Simulation summary

According to r2SCAN, a (10-11) slab of rhombohedral FeNi6 intermetallic [R-3] (8.2 Å thin film) has a surface energy γ of 2.6 J/m². At the r2SCAN level, monoclinic Sr2SbAsO6 [C2/m] shows a m_e* of 0.32 mₑ. According to r2SCAN+D3(BJ), a Cl-for-S substitution (next to 2 Ta and 1 V) in orthorhombic Ta2MoVS8 (tantalum molybdenum vanadium sulfide) [Pmm2] (6.25% Cl doping) has an a of 3.254 angstrom, a b-axis lattice constant of 12.23 angstrom, a length of lattice vector c of 5.647 angstrom, an average distance from the dopant site to its 3 nearest neighbors of 2.532 angstrom and a volumetric strain based on volume per atom of 0.137 %. At the HSE06 level, hexagonal KPbP (potassium lead phosphide) [P63mc] shows a calculated band gap E_g of 0.9 eV. According to r2SCAN+D3(BJ)-ATM, the (100) surface of LiCaBi [Pnma] (11.5 Å film) has a surface energy γ of 1.0 J/m². At the PBEsol level, rhombohedral K3Ag3As2 (potassium silver arsenide) [R-3m] shows a K_0 of 27 GPa. According to HSE06, a Co-for-Fe substitution in orthorhombic CaFeGaO4 (calcium iron gallium oxide) [Cmcm] (substituted fraction x = 1/6) has a calculated largest E_g near the Fermi energy of 3.610 eV, a calculated energy separation between the highest filled and lowest empty states of 3.610 eV, a M_tot per cell of 1 μB and a largest local magnetic moment (spin contribution) of 3.963 μB. According to TM, a 2D form of trigonal FeC6Sn2N6 [P-3] (2-layer stack) (remark: doubtful: the result may have an error that comes from the set-up or the analysis) has a m_e* of 1.03 mₑ. According to CAM-B3LYP, In substituting for Sr in Sr6GeO8 [Fm-3m] (8.33% In) (remark: doubtful) has a M_tot per cell of 0.000 μB and a largest local magnetic moment (spin contribution) of 0.000 μB. At the LDA level, a 2D form of monoclinic SnHfS2Te2 [P2/m] (1 monolayer) (remark: doubtful: it includes the strain energy of another functional's geometry) shows a ΔH_f of -0.6 eV atom⁻¹. According to HSEsol+SOC, a film with its surfaces parallel to the (100) planes of Hf5In2 intermetallic (slab thickness ca. 13 Å, Miller indices {211} in the underlying cubic lattice, Sc substitution at the outermost Hf positions) has a DOS within ~0.2 eV of E_F of 0.736 states/eV per atom. According to r2SCAN, a (101) slab of tetragonal BaScAu intermetallic [P4/nmm] (12.1 Å thin film) has a work function Φ of 3.0 eV. According to PBEsol, a neutral In monovacancy in rhombohedral HfCoPtIn intermetallic [R3m] (supercell of 32 atoms) has a DOS within ~0.4 eV of E_F of 0.676 states/eV per atom, a DOS spin polarization near E_F of -2.85 %, a M_tot per cell of 0.959 μB and a largest local magnetic moment (spin contribution) of 1.165 μB. At the HSE06 level, a (311) slab of diamond cubic Si [Fd-3m] (6.6 Å film with H-terminated surfaces) shows an EA of 3.2 eV. According to HSE06, a film with its surfaces parallel to the (110) planes of Ba3Pd2Ge4 (barium palladium germanide) (approximately 8 Å thick, indexed in the ordered unit cell, with Ni on the outermost Pd sites) has a work function Φ of 3.1 eV. At the rVV10 level, InSbSSe2 [P3m1] shows a ΔH_f of -0.4 eV atom⁻¹. According to OFR2, substitutional Mo in fcc Cu (substituted fraction x = 1/27) (remark: doubtful) has a M_tot per cell of 1.839 μB. According to HSE06, a neutral Pd monovacancy (9-fold site) in monoclinic Ca3Pd4Bi2 intermetallic [C2/m] (36-atom cell, μ_i = μ_i(pure element)) (remark: doubtful: it includes the strain energy of another functional's geometry) has an E_f of 1.3 eV. At the rSCAN level, monoclinic RbSnCl3 (rubidium tin chloride) [P21/m] shows a calculated minimum vertical band gap of 3.390 eV. According to r2SCAN+D3(BJ), orthorhombic Cs5HBr4 [Fmmm] has a calculated largest E_g near the Fermi energy of 3.275 eV and a calculated energy separation between the highest filled and lowest empty states of 3.275 eV. At the HSE06 level, orthorhombic BiYO2Se [Cmcm] shows a mass per unit volume of 7.604 g/cm3, an average nearest-neighbor distance ⟨d_NN⟩ of 2.458 angstrom, an a of 5.442 angstrom, a b-axis lattice constant of 12.07 angstrom, a length of lattice vector c of 5.435 angstrom and an average bond length from Bi to its 4 closest atoms of 2.266 angstrom. According to r2SCAN+D3(BJ), monoclinic TaSe2H [Cm] has a K_0 of 54 GPa. According to r2SCAN, a neutral Se monovacancy (site 3 of 3) in rhombohedral ZnCd6S4Se3 [R3m] (42-atom cell, μ_i = μ_i(pure element)) has an E_f of 2.9 eV. At the r2SCAN level, a neutral Sn monovacancy in triclinic K2SnSe3 (potassium tin selenide) [P-1] (36-atom cell, μ_i = μ_i(pure element)) shows an E_f of 2.4 eV. At the r2SCAN+SOC level, a neutral N vacancy in Ga4NAs3 [Amm2] (32-atom cell, from the pure elements) (remark: doubtful: it includes the strain energy of another functional's geometry) shows an E_f of 1.4 eV. According to GFN1-xTB (tight binding), orthorhombic ZrW2MoSe8 (zirconium tungsten molybdenum selenide) [Pmm2] (remark: doubtful: it relaxed to a cell whose proportions differ from the given one's by over 8%) has a DOS within ~0.4 eV of E_F of 0.353 states/eV per atom. At the PBEsol level, orthorhombic Pd3Ag5 intermetallic [Cmmm] shows a DOS within ~0.4 eV of E_F of 0.436 states/eV per atom. At the r2SCAN+SOC level, PtPd2Al [I4/mcm] shows a DOS within ~0.2 eV of E_F of 0.545 states/eV per atom. At the r2SCAN level, the (010) surface of TaNbO5 [P21/m] (7.7 Å film) shows an ionization potential of 6.8 eV. According to MACE-MPA-0 (machine-learned potential), orthorhombic Cd2Mg2S3Se [Pmmm] has a ΔH_f of -0.9 eV atom⁻¹. According to SCAN+rVV10, a (100) slab of tetragonal ordered Hf0.5Ti0.5B2 [I-4m2] (6.4 Å thin film) (remark: doubtful: it includes the strain energy of another functional's geometry) has a surface energy γ of 4.0 J/m². According to LDA, a Zn-for-Cu substitution in monoclinic CoAg2Cu intermetallic [Cm] (substituted fraction x = 1/9) has a DOS within ~0.4 eV of E_F of 0.791 states/eV per atom, a DOS spin polarization near E_F of -60.84 %, a M_tot per cell of 14.36 μB and a largest local magnetic moment (spin contribution) of 1.654 μB.